Simulation summary

We ran HSE06 on r²SCAN geometries on an O atom (bonded to 2 In and 1 Zn; 2.90 Å from the defect) at an O vacancy holding one H (charge +1; as H on metal; the missing O was bonded to 1 In, 2 Ga and 1 Zn; nearest metals Ga at 2.0 Å, Ga at 2.0 Å, Zn at 2.1 Å, In at 2.4 Å and Zn at 3.7 Å) in amorphous InGaZnO4 with a low mass density of 5.24 g cm⁻³ (remark: such values missed their lab check; a learned potential made the glass; the structure isn't a minimum in HSE06) and found that its ¹⁷O C_Q is 4.11 MHz.